Simulation summary

According to GGA-PBE, a sheet of WMoTe4 (C2/m) (2 layers) has an electron affinity of 3.74 eV. According to GGA-PBE, the (10-10) surface of TaCu (R-3m) (5.7 Å film) has a work function of 4.41 eV. According to GGA-PBEsol, a neutral aluminum vacancy (V_Al) (site 1 of 4) in Al₈C₃Si₃ (No. 2) (supercell of 28 atoms) has a largest shift of a host atom of 0.340 Å. At the GGA-PBE level, a neutral arsenic vacancy (V_As) (site 1 of 7) in indium gallium arsenide In₃Ga₄As₇ (No. 8) (supercell of 42 atoms) (remark: doubtful: the moment doesn't fit the electron count, so bands are partly filled on this k-mesh) shows a net spin moment of the cell of 0.556 μB and a largest spin moment on one atom of 0.056 μB. According to PBE0@PBE, a (010)-oriented surface of rubidium yttrium cadmium arsenide RbYCdAs₂ (No. 36) (22.5 Å thin film) has an ionization energy of 4.17 eV. At the DFT-LDA level, the (10-10) surface of Hg2SSe (P63mc) (11.3 Å film) shows a theoretical smallest direct gap of 0.380 eV. At the r2SCAN meta-GGA level, a (0001)-oriented surface of TaCo₃ intermetallic (No. 166) (16.4 Å thin film) shows a theoretical band gap of 0.00 eV. According to DFT-LDA, a (001)-oriented rocksalt sodium fluoride surface (No. 225) (6.8 Å thin film) has an ionization energy of 7.17 eV. According to GGA-PBE, a neutral aluminum-on-gallium antisite (Al_Ga) in zirconium gallium aluminum carbide Zr₄GaAlC₂ (No. 187) (32-atom supercell, elemental reference states) has a defect formation energy of 0.34 eV. According to SCAN, the (100) surface of B3NP2 (Imm2) (9.0 Å film) has an electron affinity of 4.52 eV. At the GGA-PBEsol level, a neutral rhodium vacancy (V_Rh) in LiRhAl₂ intermetallic (No. 139) (+2% biaxial (001) strain, 32-atom supercell, elemental reference states) shows a defect formation energy of 3.16 eV. At the GGA-PBE level, B₂K₃NbO₁₂Ta₂ (No. 38) (remark: doubtful: it includes the strain energy of another functional's geometry) shows an energy of mixing from K3B2Ta3O12 and K3B2Nb3O12 in the P-62m structure of 0.038 meV/atom.